We ran HLE17 on ZnAt₂ (P4₂/nmc) (remark: doubtful) and found that its hole conductivity effective mass (directional harmonic mean) is 1.383 m₀.

We ran PBEsol+D3(BJ) on CaTlO₆Br (P312) (remark: doubtful) and found that its hole conductivity effective mass (directional harmonic mean) is 4.168 m₀.

We ran r²SCAN+D3(BJ) on zirconium tin sulfide (Zr₂Sn₃S₁₀) (P3̄m1) and found that its hole conductivity effective mass (directional harmonic mean) is 0.988 m₀.

When AlAsO₄ (I4₁/amd) is calculated with DFT-r2SCAN (remark: doubtful), the hole conductivity effective mass (directional harmonic mean) is 1.569 m₀.